a single W adatom on Ru(0001) with Ni in a quarter of its top layer; transition-state theory on RPBE with r2SCAN+rVV10's prefactor (remark: not checked against measurements; the added element's arrangement is assumed); rate per path of hopping in the easiest direction (25 °C): 0.0029 s⁻¹; rate per path of hopping in the easiest direction (100 °C): 2.9 s⁻¹; rate per path of hopping in the easiest direction (250 °C): 7800 s⁻¹; rate per path of hopping in the easiest direction (400 °C): 610000 s⁻¹
a single Cu adatom on Cu(111) with Sb in a quarter of its top layer; transition-state theory on r2SCAN+rVV10 (remark: not checked against measurements; the added element's arrangement is assumed); rate per path of hopping in the easiest direction (25 °C): 7.2e+07 s⁻¹; rate per path of hopping in the easiest direction (100 °C): 5.6e+08 s⁻¹; rate per path of hopping in the easiest direction (250 °C): 5.8e+09 s⁻¹; rate per path of hopping in the easiest direction (400 °C): 2.1e+10 s⁻¹